DFT results

Crystal	System	Functional	Result
polar orthorhombic (Pca21) Hf0.5Zr0.5O2 with B on 6.25% of the cation sites and compensating vacancies on 1.56% of the O sites	σ = 0, single SQS configuration, Hf15Zr15B2O63	r2SCAN+rVV10	Q_Bader(B), mean 2.42 e; Q_Bader(Hf), mean 2.73 e; Q_Bader(Zr), mean 2.68 e; Q_Bader(O), mean -1.37 e
polar orthorhombic (Pca21) ZrO2 with B on 6.25% of the cation sites and compensating vacancies on 1.56% of the O sites	σ = 0, single SQS configuration, Zr30B2O63	r2SCAN+rVV10	Q_Bader(B), mean 2.42 e; Q_Bader(Zr), mean 2.69 e; Q_Bader(O), mean -1.36 e